First-principles data

| Compound | Theory | Remark | Reaction energy with each species adsorbed separately [eV] |
|---|---|---|---|
| the reaction CH2C(O)CHC(CH2)O* + O* → CH2C(O)CHC(CH)O* + OH* on Mo(111) | RPBE//rev-vdW-DF2 | not checked against measurements | 0.44 |
| decomposition of surface-bound BCl3 to surface-bound BCl2 and chlorine adatom on Ru(0001) | rev-vdW-DF2 | not checked against measurements | -0.96 |